Computed values

Task: estimate the PET-OMat-S (machine-learned potential) result for MgLaAlPb2 (P3m1).
Answer: elastic modulus C44 15.18 GPa, Hill-averaged Poisson ratio 0.325, longitudinal acoustic velocity (polycrystalline average) 3.137 km s⁻¹, transverse sound velocity v_t of the polycrystalline aggregate 1.597 km s⁻¹ and elastic-constant Debye temperature T_D 172.1 K

Task: estimate the HSE06+D3(BJ) result for Hf3ZrS8 (P-3m1).
Answer: wavenumber of the lowest-lying optical phonon at the Brillouin zone centre (negative if imaginary) 61.52 cm⁻¹

Task: estimate the mBEEF result for PtAu2In (P4/mmm).
Answer: formation energy -0.22 eV per atom

Task: estimate the r²SCAN result for Pb4HgS3Se2 (R3m) (remark: doubtful).
Answer: effective mass of electrons 0.23 m0

Q: What does GGA-PBEsol give for BaSrZn2 (P4/mmm)?
A: The elastic-constant Debye temperature T_D is 206.5 K.

Task: estimate the r²SCAN result for Rb2PdF5 (rubidium palladium fluoride) (P4/mmm) (+2.4% (100) biaxial strain).
Answer: cell length c 4.322 Å, density ρ 3.862 g/cm3, mean distance to the closest neighbouring atom 2.252 Å, distance from rubidium to the closest atom in its first coordination shell 2.991 Å, longest Rb bond length in the first coordination shell 3.096 Å and strain perpendicular to the (100) plane -1.068 %

Task: estimate the r²SCAN result for copper germanide (Cu3Ge) (Pm-3m).
Answer: volume per atom 12.4 Å³ per atom

Q: What does GGA-PBEsol give for ZrTaNb4N6 (P-6m2)?
A: The volume per atom is 10.6 Å³ per atom.

Task: estimate the r²SCAN result for Y4CSeS2 (P2/m).
Answer: lattice constant a 6.709 Å, b-axis lattice constant 3.841 Å, cell length c 6.850 Å, density ρ 5.080 g/cm3, mean distance to the closest neighbouring atom 2.648 Å and conventional unit cell angle β 109.0 deg

Task: estimate the vdW-DF-cx result for PdAuIn2 (P4/mmm).
Answer: formation energy -0.28 eV per atom

Task: estimate the MACE-MPA-0 (machine-learned potential) result for intermetallic Mg2YLu2In (P3m1).
Answer: volume per atom 26.0 Å³ per atom

Task: estimate the LDA result for intermetallic Mg2ScSn (P4/mmm).
Answer: D(E) averaged from about 0.2 eV below to about 0.2 eV above E_F 0.372 states/eV per atom and mean magnitude of the group velocity on the Fermi surface 6.346 10⁵ m/s

Q: What does HSEsol give for intermetallic Ba2Co2Zn (R-3m)?
A: The calculated band gap E_g is 0.00 eV.

Task: estimate the r²SCAN+D3(BJ)-ATM result for In4BiSb3S12 (Pm).
Answer: effective mass of electrons 0.44 m0

Q: What does LDA give for intermetallic RuAl2 (Fm-3m)?
A: The formation energy is -0.31 eV per atom.

Q: What does HSE12s give for A15 Ta3Au (Pm-3n) (remark: without LO-TO splitting)?
A: The top zone-centre optical mode is 254 cm⁻¹.

Task: estimate the r²SCAN result for TiHfZr2 (P4/mmm).
Answer: bulk resistivity at room temperature 42.4 uOhm cm

Task: estimate the r²SCAN result for Al2InBNP3 (Cm).
Answer: maximum zone-centre phonon frequency ω_max of the modelled cell 835.0 cm⁻¹ and Al3BNP3–In3BNP3 mixing energy (Cm endmembers as reference) -68.39 meV per atom

Q: What does HSE give for Rb2TaSBr5 (I4mm) (lattice fixed to that of Cs2TaSBr5)?
A: The calculated min. direct gap is 2.897 eV.

Q: What does HSE give for PdNiSi2 (palladium nickel silicide) (P4/mmm) (lattice fixed to that of PdNiGa2)?
A: The D(E) averaged from about 0.2 eV below to about 0.2 eV above E_F is 0.290 states/eV per atom and the mean magnitude of the group velocity on the Fermi surface is 7.940 10⁵ m/s.

Task: estimate the vdW-DF3-opt2 result for TiNbC2 (R3m) (remark: without LO-TO splitting).
Answer: top zone-centre optical mode 704 cm⁻¹

Task: estimate the r²SCAN result for AgSbSe (C2/m) (remark: without LO-TO splitting).
Answer: top zone-centre optical mode 188 cm⁻¹

Task: estimate the GGA-PBEsol result for BaCaMg6La4 (I4/mmm).
Answer: formation energy -0.08 eV per atom

Q: What does LDA give for fluorine (F) (Cmce) (remark: doubtful: it relaxed to a cell whose proportions differ from the given one's by over 8%)?
A: The volume per atom is 11.1 Å³ per atom.